Relaxed structures from a DFT study of the step AsH3(g) → AsH2* + H* (at an adatom and the nearest rest atom (bare Si and bare Si)) on clean Si(111)-2×2 with adatoms

They can include metastable forms, forms that only their symmetry keeps from distorting, and reference structures, such as a clean host or a free molecule. Many lattices were held, and may come from another functional. Learned potentials proposed many of the starting structures, and made any amorphous part.

A slab (1 As, 15 H and 99 Si atoms), relaxed in r2SCAN+rVV10 with the first 36 atoms held:
115
Lattice="13.3149 0 0 6.6575 11.5311 0 0 0 26" pbc="T T F"
H 0 0 4.75
H 6.657 0 4.75
H 3.329 1.922 4.75
H 9.986 1.922 4.75
H 6.658 3.844 4.75
H 13.315 3.844 4.75
H 3.329 5.766 4.75
H 9.986 5.766 4.75
H 6.657 7.687 4.75
H 13.315 7.687 4.75
H 9.986 9.609 4.75
H 16.644 9.609 4.75
Si 0 0 6.24
Si 6.657 0 6.24
Si 3.329 1.922 6.24
Si 9.986 1.922 6.24
Si 6.658 3.844 6.24
Si 13.315 3.844 6.24
Si 3.329 5.766 6.24
Si 9.986 5.766 6.24
Si 6.657 7.687 6.24
Si 13.315 7.687 6.24
Si 9.986 9.609 6.24
Si 16.644 9.609 6.24
Si 2.219 0 7.025
Si 8.877 0 7.025
Si 5.548 1.922 7.025
Si 12.205 1.922 7.025
Si 2.219 3.844 7.025
Si 8.877 3.844 7.025
Si 5.548 5.766 7.025
Si 12.205 5.766 7.025
Si 8.877 7.687 7.025
Si 15.534 7.687 7.025
Si 5.548 9.609 7.025
Si 12.205 9.609 7.025
Si 5.544 1.922 9.333
Si 12.208 5.769 9.334
Si 5.55 9.606 9.334
Si 2.213 0.005 9.388
Si 12.208 1.922 9.386
Si 8.876 3.85 9.385
Si 15.528 3.838 9.388
Si 5.556 5.768 9.388
Si 8.874 7.683 9.389
Si 15.531 7.692 9.389
Si 12.213 9.607 9.388
Si 15.534 11.525 9.385
Si 4.45 0.019 10.14
Si 7.735 1.922 10.13
Si 4.45 3.825 10.139
Si 11.114 3.875 10.139
Si 14.4 5.766 10.149
Si 4.45 7.709 10.149
Si 11.108 7.666 10.148
Si 7.742 9.609 10.149
Si 17.771 11.5 10.139
Si 14.42 1.922 10.205
Si 7.769 5.765 10.206
Si 14.426 9.61 10.206
Si 4.48 0.057 12.495
Si 7.712 1.923 12.469
Si 4.48 3.787 12.494
Si 11.131 3.905 12.48
Si 14.343 5.758 12.505
Si 11.13 7.613 12.504
Si 17.787 7.762 12.505
Si 7.686 9.617 12.506
Si 17.788 11.47 12.48
Si 14.405 1.923 12.579
Si 7.775 5.775 12.581
Si 14.433 9.601 12.581
Si 9.994 1.922 12.91
Si 16.641 5.77 12.925
Si 9.984 9.604 12.925
Si 13.308 0.009 13.419
Si 3.312 1.922 13.36
Si 6.675 3.849 13.377
Si 13.308 3.835 13.419
Si 9.981 5.755 13.418
Si 6.659 7.683 13.407
Si 13.317 7.693 13.407
Si 16.639 9.62 13.419
Si 13.333 11.526 13.377
Si 9.988 1.924 15.146
Si 16.63 5.781 15.202
Si 9.972 9.599 15.202
Si 6.687 0.02 15.774
Si 3.339 1.924 15.753
Si 6.686 3.826 15.773
Si 13.202 3.94 15.825
Si 10.122 5.738 15.824
Si 13.24 7.551 15.813
Si 6.584 7.826 15.814
Si 16.778 9.641 15.825
Si 19.857 11.436 15.826
Si 15.549 3.969 16.331
Si 5.425 5.787 16.331
Si 15.587 7.614 16.32
Si 8.931 7.763 16.321
Si 12.083 9.589 16.331
Si 8.891 11.408 16.331
Si 9.011 0.175 16.392
Si 12 1.923 16.382
Si 9.009 3.672 16.391
Si 5.548 1.923 16.511
Si 12.199 5.761 16.924
Si 18.856 9.615 16.924
Si 16.634 5.778 17.61
Si 9.976 9.598 17.611
Si 9.995 1.925 17.822
H 5.534 1.923 18.005
As 9.812 1.929 20.203
H 10.876 0.848 20.318
H 10.854 3.031 20.311

A slab (1 As, 15 H and 99 Si atoms), relaxed in rev-vdW-DF2 with the first 36 atoms held:
115
Lattice="13.3149 0 0 6.6575 11.5311 0 0 0 26" pbc="T T F"
H 0 0 4.75
H 6.657 0 4.75
H 3.329 1.922 4.75
H 9.986 1.922 4.75
H 6.658 3.844 4.75
H 13.315 3.844 4.75
H 3.329 5.766 4.75
H 9.986 5.766 4.75
H 6.657 7.687 4.75
H 13.315 7.687 4.75
H 9.986 9.609 4.75
H 16.644 9.609 4.75
Si 0 0 6.24
Si 6.657 0 6.24
Si 3.329 1.922 6.24
Si 9.986 1.922 6.24
Si 6.658 3.844 6.24
Si 13.315 3.844 6.24
Si 3.329 5.766 6.24
Si 9.986 5.766 6.24
Si 6.657 7.687 6.24
Si 13.315 7.687 6.24
Si 9.986 9.609 6.24
Si 16.644 9.609 6.24
Si 2.219 0 7.025
Si 8.877 0 7.025
Si 5.548 1.922 7.025
Si 12.205 1.922 7.025
Si 2.219 3.844 7.025
Si 8.877 3.844 7.025
Si 5.548 5.766 7.025
Si 12.205 5.766 7.025
Si 8.877 7.687 7.025
Si 15.534 7.687 7.025
Si 5.548 9.609 7.025
Si 12.205 9.609 7.025
Si 5.543 1.922 9.34
Si 12.208 5.77 9.341
Si 5.55 9.604 9.341
Si 2.213 0.006 9.398
Si 12.207 1.922 9.394
Si 8.876 3.85 9.395
Si 15.528 3.838 9.398
Si 5.556 5.768 9.397
Si 8.874 7.682 9.398
Si 15.531 7.692 9.398
Si 12.213 9.607 9.398
Si 15.533 11.525 9.395
Si 7.733 1.922 10.145
Si 4.449 0.02 10.158
Si 14.418 1.922 10.225
Si 4.45 3.824 10.157
Si 11.115 3.876 10.155
Si 7.769 5.765 10.227
Si 14.399 5.766 10.167
Si 4.45 7.709 10.167
Si 11.108 7.666 10.166
Si 7.742 9.608 10.167
Si 14.427 9.609 10.227
Si 17.772 11.498 10.154
Si 4.482 0.061 12.522
Si 7.706 1.922 12.493
Si 4.482 3.784 12.521
Si 11.133 3.911 12.503
Si 14.337 5.758 12.533
Si 11.132 7.608 12.532
Si 17.788 7.768 12.533
Si 7.679 9.618 12.533
Si 17.79 11.464 12.503
Si 14.401 1.923 12.61
Si 7.776 5.776 12.612
Si 14.433 9.6 12.612
Si 9.994 1.922 12.924
Si 16.64 5.771 12.944
Si 9.983 9.603 12.946
Si 3.31 1.923 13.398
Si 6.676 3.849 13.416
Si 6.658 7.683 13.45
Si 13.316 7.692 13.449
Si 13.333 11.526 13.416
Si 13.305 0.009 13.461
Si 13.305 3.836 13.462
Si 9.982 5.754 13.46
Si 16.639 9.622 13.462
Si 9.987 1.924 15.171
Si 16.627 5.784 15.237
Si 9.969 9.599 15.24
Si 6.689 0.018 15.82
Si 3.336 1.925 15.797
Si 6.688 3.828 15.819
Si 13.192 3.95 15.876
Si 10.132 5.736 15.873
Si 13.232 7.54 15.862
Si 6.577 7.837 15.862
Si 16.789 9.644 15.875
Si 19.848 11.428 15.875
Si 9.014 0.177 16.44
Si 11.998 1.923 16.426
Si 9.013 3.671 16.438
Si 15.543 3.971 16.377
Si 5.426 5.791 16.376
Si 15.583 7.62 16.363
Si 8.927 7.759 16.365
Si 12.083 9.586 16.377
Si 8.884 11.41 16.377
Si 5.547 1.923 16.565
Si 12.198 5.762 17.024
Si 18.855 9.615 17.024
Si 16.631 5.782 17.687
Si 9.973 9.597 17.689
Si 9.997 1.925 17.893
H 5.532 1.923 18.073
As 9.816 1.933 20.297
H 10.89 0.839 20.402
H 10.878 3.039 20.391

A slab (1 As, 15 H and 99 Si atoms), relaxed in PBEsol with the first 36 atoms held:
115
Lattice="13.3149 0 0 6.6575 11.5311 0 0 0 26" pbc="T T F"
H 0 0 4.75
H 6.657 0 4.75
H 3.329 1.922 4.75
H 9.986 1.922 4.75
H 6.658 3.844 4.75
H 13.315 3.844 4.75
H 3.329 5.766 4.75
H 9.986 5.766 4.75
H 6.657 7.687 4.75
H 13.315 7.687 4.75
H 9.986 9.609 4.75
H 16.644 9.609 4.75
Si 0 0 6.24
Si 6.657 0 6.24
Si 3.329 1.922 6.24
Si 9.986 1.922 6.24
Si 6.658 3.844 6.24
Si 13.315 3.844 6.24
Si 3.329 5.766 6.24
Si 9.986 5.766 6.24
Si 6.657 7.687 6.24
Si 13.315 7.687 6.24
Si 9.986 9.609 6.24
Si 16.644 9.609 6.24
Si 2.219 0 7.025
Si 8.877 0 7.025
Si 5.548 1.922 7.025
Si 12.205 1.922 7.025
Si 2.219 3.844 7.025
Si 8.877 3.844 7.025
Si 5.548 5.766 7.025
Si 12.205 5.766 7.025
Si 8.877 7.687 7.025
Si 15.534 7.687 7.025
Si 5.548 9.609 7.025
Si 12.205 9.609 7.025
Si 5.543 1.922 9.331
Si 12.208 5.77 9.331
Si 5.55 9.604 9.331
Si 2.213 0.005 9.388
Si 12.207 1.922 9.386
Si 8.876 3.849 9.386
Si 15.528 3.838 9.388
Si 5.556 5.768 9.388
Si 8.874 7.683 9.389
Si 15.531 7.692 9.389
Si 12.213 9.607 9.388
Si 15.534 11.525 9.386
Si 4.45 0.02 10.14
Si 7.732 1.922 10.128
Si 4.45 3.824 10.139
Si 11.115 3.877 10.137
Si 14.399 5.766 10.149
Si 4.45 7.71 10.149
Si 11.109 7.665 10.148
Si 7.741 9.608 10.149
Si 17.772 11.498 10.137
Si 14.419 1.922 10.205
Si 7.769 5.765 10.207
Si 14.427 9.61 10.207
Si 4.484 0.064 12.496
Si 7.703 1.923 12.468
Si 4.485 3.782 12.495
Si 11.136 3.914 12.478
Si 14.334 5.758 12.507
Si 11.135 7.604 12.506
Si 17.791 7.771 12.507
Si 7.676 9.618 12.507
Si 17.793 11.461 12.478
Si 14.402 1.923 12.58
Si 7.776 5.776 12.582
Si 14.433 9.6 12.582
Si 9.995 1.922 12.866
Si 16.64 5.772 12.888
Si 9.983 9.603 12.886
Si 13.308 0.012 13.428
Si 3.308 1.923 13.364
Si 13.308 3.834 13.428
Si 6.678 3.852 13.384
Si 9.979 5.754 13.427
Si 6.66 7.681 13.417
Si 13.318 7.695 13.416
Si 16.636 9.622 13.429
Si 13.335 11.524 13.384
Si 9.988 1.925 15.11
Si 16.628 5.785 15.173
Si 9.969 9.598 15.171
Si 6.691 0.016 15.776
Si 3.334 1.924 15.753
Si 6.689 3.829 15.776
Si 13.194 3.949 15.828
Si 10.132 5.736 15.826
Si 13.235 7.541 15.816
Si 6.579 7.835 15.816
Si 16.788 9.643 15.828
Si 19.849 11.428 15.828
Si 15.546 3.976 16.315
Si 5.421 5.791 16.314
Si 15.587 7.616 16.303
Si 8.931 7.762 16.302
Si 12.078 9.585 16.313
Si 8.886 11.402 16.314
Si 9.02 0.181 16.378
Si 11.995 1.923 16.364
Si 9.017 3.667 16.377
Si 5.547 1.922 16.507
Si 12.199 5.762 16.957
Si 18.856 9.614 16.957
Si 16.631 5.782 17.604
Si 9.973 9.594 17.602
Si 9.999 1.925 17.818
H 5.53 1.922 18.014
As 9.81 1.931 20.203
H 10.885 0.844 20.302
H 10.871 3.033 20.292
